Calculated properties

Au3Cu2Ag3 (P-4m2, No. 115), +1.5% biaxial strain in the (001) plane
functional: DFT-PBE
strain perpendicular to the (001) plane: -2.222 %

HfTiO4 (I-4m2, No. 119), -1.2% biaxial strain in the (001) plane
functional: DFT-PBEsol
strain perpendicular to the (001) plane: 1.703 %